## In3GaTeSe3 (P3m1, No. 156), As_{Se} defect (site 1 of 3), 1 out of 12
r2SCAN+D3(BJ) results
remark: doubtful: the moment doesn't fit the electron count, so bands are partly filled on this k-mesh
net spin moment of the cell: 0.780 μB
largest spin moment on one atom: 0.094 μB